Computed values

PBEsol on HSE06 geometries run on diamond cubic Si in Fd-3m, Al on Si's site next to B on Si's site, charge -1, spin 1/2, about C3v symmetry, nucleus: Si with 4 Si at 2.36 to 2.37 Å, 5.75 Å from the atom with the most spin, mean of 3 alike (remark: probably depends on the cell's size) finished: local spin population from Voronoi analysis = 0.009 electrons